First-principles data

crystal & symmetry & method & result \\
\hline
Pd3Bi2 & Ibam & DFT (r2SCAN) & Pd 4d contribution to N(E$_{F}$) in states per eV per Pd atom 0.20; Bi 6s contribution to N(E$_{F}$) in states per eV per Bi atom 0.035; Bi 6p contribution to N(E$_{F}$) in states per eV per Bi atom 0.44 \\
GaPdRhZr & #216 & DFT (r2SCAN) & Zr 4d contribution to N(E$_{F}$) in states per eV per Zr atom 0.63; Rh 4d contribution to N(E$_{F}$) in states per eV per Rh atom 0.80; Pd 4d contribution to N(E$_{F}$) in states per eV per Pd atom 0.39; Ga 4s contribution to N(E$_{F}$) in states per eV per Ga atom 0.044; Ga 4p contribution to N(E$_{F}$) in states per eV per Ga atom 0.55 \\
Ga$_{4}$Rh$_{2}$Y$_{3}$ & #12 & DFT (r2SCAN) & Y 4d contribution to N(E$_{F}$) in states per eV per Y atom 0.56; Rh 4d contribution to N(E$_{F}$) in states per eV per Rh atom 0.60; Ga 4s contribution to N(E$_{F}$) in states per eV per Ga atom 0.032; Ga 4p contribution to N(E$_{F}$) in states per eV per Ga atom 0.49 \\
Zr$_{3}$AgBa$_{4}$O$_{12}$ & #229 & DFT (r2SCAN) & Ag 4d contribution to N(E$_{F}$) in states per eV per Ag atom 1.03; Ba 5d contribution to N(E$_{F}$) in states per eV per Ba atom 0.002; Zr 4d contribution to N(E$_{F}$) in states per eV per Zr atom 0.062; O 2p contribution to N(E$_{F}$) in states per eV per O atom 0.15 \\
Al$_{2}$Sc & #194 & DFT (r2SCAN) & Sc 3d contribution to N(E$_{F}$) in states per eV per Sc atom 0.95; Al 3p contribution to N(E$_{F}$) in states per eV per Al atom 0.19 \\
Ca2NiSi2 & C2/m & DFT (r2SCAN) & Ca 3d contribution to N(E$_{F}$) in states per eV per Ca atom 0.36; Ni 3d contribution to N(E$_{F}$) in states per eV per Ni atom 0.58; Si 3p contribution to N(E$_{F}$) in states per eV per Si atom 0.50 \\
IrNbTi$_{4}$ & #12 & DFT (r2SCAN) & Ti 3d contribution to N(E$_{F}$) in states per eV per Ti atom 1.10; Nb 4d contribution to N(E$_{F}$) in states per eV per Nb atom 0.74; Ir 5d contribution to N(E$_{F}$) in states per eV per Ir atom 0.19 \\
Mg4Pd & I41/a & DFT (r2SCAN) & Pd 4d contribution to N(E$_{F}$) in states per eV per Pd atom 0.073 \\
Zn$_{3}$Au$_{2}$Pd & #123 & DFT (r2SCAN) & Pd 4d contribution to N(E$_{F}$) in states per eV per Pd atom 0.21; Au 5d contribution to N(E$_{F}$) in states per eV per Au atom 0.062; Zn 3d contribution to N(E$_{F}$) in states per eV per Zn atom 0.006 \\
Ni$_{9}$ZrCa$_{2}$ & #166 & DFT (r2SCAN) & Ca 3d contribution to N(E$_{F}$) in states per eV per Ca atom 0.21; Zr 4d contribution to N(E$_{F}$) in states per eV per Zr atom 0.61; Ni 3d contribution to N(E$_{F}$) in states per eV per Ni atom 0.65 \\
Al$_{3}$Ir$_{2}$La & #63 & DFT (r2SCAN) & La 5d contribution to N(E$_{F}$) in states per eV per La atom 0.61; La 4f contribution to N(E$_{F}$) in states per eV per La atom 0.081; Ir 5d contribution to N(E$_{F}$) in states per eV per Ir atom 0.36; Al 3p contribution to N(E$_{F}$) in states per eV per Al atom 0.25 \\
NiNb$_{2}$Se$_{2}$S$_{4}$ & #12 & r²SCAN+rVV10 & Ni 3d contribution to N(E$_{F}$) in states per eV per Ni atom 0.13; Nb 4d contribution to N(E$_{F}$) in states per eV per Nb atom 0.37; Se 4p contribution to N(E$_{F}$) in states per eV per Se atom 0.095; S 3p contribution to N(E$_{F}$) in states per eV per S atom 0.056 \\
Fe$_{4}$CaSr$_{3}$O$_{12}$ & #123 & r²SCAN+U & Sr 4d contribution to N(E$_{F}$) in states per eV per Sr atom 0.002; Ca 3d contribution to N(E$_{F}$) in states per eV per Ca atom 0.001; Fe 3d contribution to N(E$_{F}$) in states per eV per Fe atom 0.12; O 2p contribution to N(E$_{F}$) in states per eV per O atom 0.13 \\
Ga$_{2}$Ag$_{2}$Mg & #139 & DFT (r2SCAN) & Ag 4d contribution to N(E$_{F}$) in states per eV per Ag atom 0.059; Ga 4s contribution to N(E$_{F}$) in states per eV per Ga atom 0.077; Ga 4p contribution to N(E$_{F}$) in states per eV per Ga atom 0.46 \\
Zr$_{2}$YLa & #99 & DFT (r2SCAN) & La 5d contribution to N(E$_{F}$) in states per eV per La atom 0.77; La 4f contribution to N(E$_{F}$) in states per eV per La atom 0.091; Y 4d contribution to N(E$_{F}$) in states per eV per Y atom 0.80; Zr 4d contribution to N(E$_{F}$) in states per eV per Zr atom 0.99 \\
TcV & #221 & DFT (r2SCAN) & V 3d contribution to N(E$_{F}$) in states per eV per V atom 0.34; Tc 4d contribution to N(E$_{F}$) in states per eV per Tc atom 0.17 \\
LaY5Rh6 & Immm & DFT (r2SCAN) & La 5d contribution to N(E$_{F}$) in states per eV per La atom 0.34; La 4f contribution to N(E$_{F}$) in states per eV per La atom 0.035; Y 4d contribution to N(E$_{F}$) in states per eV per Y atom 0.33; Rh 4d contribution to N(E$_{F}$) in states per eV per Rh atom 0.51 \\
MgPr$_{2}$Ge$_{2}$ & #127 & DFT (r2SCAN) & Pr 5d contribution to N(E$_{F}$) in states per eV per Pr atom 0.60; Ge 4s contribution to N(E$_{F}$) in states per eV per Ge atom 0.002; Ge 4p contribution to N(E$_{F}$) in states per eV per Ge atom 0.15 \\
In$_{6}$LaCa$_{5}$ & #65 & DFT (r2SCAN) & Ca 3d contribution to N(E$_{F}$) in states per eV per Ca atom 0.31; La 5d contribution to N(E$_{F}$) in states per eV per La atom 0.81; La 4f contribution to N(E$_{F}$) in states per eV per La atom 0.11; In 5s contribution to N(E$_{F}$) in states per eV per In atom 0.047; In 5p contribution to N(E$_{F}$) in states per eV per In atom 0.45 \\
ZnZrHf$_{2}$ & #123 & DFT (r2SCAN) & Hf 5d contribution to N(E$_{F}$) in states per eV per Hf atom 1.08; Zr 4d contribution to N(E$_{F}$) in states per eV per Zr atom 0.74; Zn 3d contribution to N(E$_{F}$) in states per eV per Zn atom 0.015 \\
Sn$_{4}$Cu$_{4}$Sr$_{3}$ & #71 & DFT (r2SCAN) & Sr 4d contribution to N(E$_{F}$) in states per eV per Sr atom 0.37; Cu 3d contribution to N(E$_{F}$) in states per eV per Cu atom 0.11; Sn 5s contribution to N(E$_{F}$) in states per eV per Sn atom 0.025; Sn 5p contribution to N(E$_{F}$) in states per eV per Sn atom 0.57 \\
MgLaGeH & #129 & DFT (r2SCAN) & La 5d contribution to N(E$_{F}$) in states per eV per La atom 0.041; La 4f contribution to N(E$_{F}$) in states per eV per La atom 0.011; Ge 4s contribution to N(E$_{F}$) in states per eV per Ge atom 0.001; Ge 4p contribution to N(E$_{F}$) in states per eV per Ge atom 0.036; H 1s contribution to N(E$_{F}$) in states per eV per H atom 0.008 \\
Sn$_{3}$Rh$_{4}$Ca$_{2}$Sb & #115 & DFT (r2SCAN) & Ca 3d contribution to N(E$_{F}$) in states per eV per Ca atom 0.34; Rh 4d contribution to N(E$_{F}$) in states per eV per Rh atom 0.44; Sn 5s contribution to N(E$_{F}$) in states per eV per Sn atom 0.052; Sn 5p contribution to N(E$_{F}$) in states per eV per Sn atom 0.39; Sb 5s contribution to N(E$_{F}$) in states per eV per Sb atom 0.031; Sb 5p contribution to N(E$_{F}$) in states per eV per Sb atom 0.46 \\
Y2Pt4AuGa3 & P-4m2 & DFT (r2SCAN) & Y 4d contribution to N(E$_{F}$) in states per eV per Y atom 0.57; Pt 5d contribution to N(E$_{F}$) in states per eV per Pt atom 0.18; Au 5d contribution to N(E$_{F}$) in states per eV per Au atom 0.094; Ga 4s contribution to N(E$_{F}$) in states per eV per Ga atom 0.059; Ga 4p contribution to N(E$_{F}$) in states per eV per Ga atom 0.36 \\
CuMg$_{3}$Sc$_{3}$Ge$_{2}$ & #189 & DFT (r2SCAN) & Sc 3d contribution to N(E$_{F}$) in states per eV per Sc atom 0.61; Cu 3d contribution to N(E$_{F}$) in states per eV per Cu atom 0.034; Ge 4s contribution to N(E$_{F}$) in states per eV per Ge atom 0.002; Ge 4p contribution to N(E$_{F}$) in states per eV per Ge atom 0.080 \\
Co$_{6}$TiGe$_{6}$ & #191 & DFT (r2SCAN) & Ti 3d contribution to N(E$_{F}$) in states per eV per Ti atom 1.07; Co 3d contribution to N(E$_{F}$) in states per eV per Co atom 0.52; Ge 4s contribution to N(E$_{F}$) in states per eV per Ge atom 0.014; Ge 4p contribution to N(E$_{F}$) in states per eV per Ge atom 0.13 \\
CuRb$_{2}$Br$_{3}$Cl & #71 & r²SCAN+U+rVV10 & Cu 3d contribution to N(E$_{F}$) in states per eV per Cu atom 0.38; Br 4p contribution to N(E$_{F}$) in states per eV per Br atom 0.13; Cl 3p contribution to N(E$_{F}$) in states per eV per Cl atom 0.20 \\
La$_{6}$PTe$_{3}$S$_{2}$ & #12 & r²SCAN+rVV10 & La 5d contribution to N(E$_{F}$) in states per eV per La atom 0.56; La 4f contribution to N(E$_{F}$) in states per eV per La atom 0.10; P 3p contribution to N(E$_{F}$) in states per eV per P atom 0.049; Te 5s contribution to N(E$_{F}$) in states per eV per Te atom 0.002; Te 5p contribution to N(E$_{F}$) in states per eV per Te atom 0.058; S 3p contribution to N(E$_{F}$) in states per eV per S atom 0.032 \\
TiTa6Nb5 & Immm & DFT (r2SCAN) & Ti 3d contribution to N(E$_{F}$) in states per eV per Ti atom 1.47; Ta 5d contribution to N(E$_{F}$) in states per eV per Ta atom 1.10; Nb 4d contribution to N(E$_{F}$) in states per eV per Nb atom 1.09 \\
PtFeLa$_{2}$N & #123 & DFT (r2SCAN) & La 5d contribution to N(E$_{F}$) in states per eV per La atom 0.61; La 4f contribution to N(E$_{F}$) in states per eV per La atom 0.075; Fe 3d contribution to N(E$_{F}$) in states per eV per Fe atom 0.60; Pt 5d contribution to N(E$_{F}$) in states per eV per Pt atom 0.25; N 2p contribution to N(E$_{F}$) in states per eV per N atom 0.043 \\
Al$_{4}$Y$_{5}$ & #12 & DFT (r2SCAN) & Y 4d contribution to N(E$_{F}$) in states per eV per Y atom 0.65; Al 3p contribution to N(E$_{F}$) in states per eV per Al atom 0.25 \\
AgRuSr$_{2}$N & #123 & DFT (r2SCAN) & Sr 4d contribution to N(E$_{F}$) in states per eV per Sr atom 0.35; Ru 4d contribution to N(E$_{F}$) in states per eV per Ru atom 0.63; Ag 4d contribution to N(E$_{F}$) in states per eV per Ag atom 0.015; N 2p contribution to N(E$_{F}$) in states per eV per N atom 0.18 \\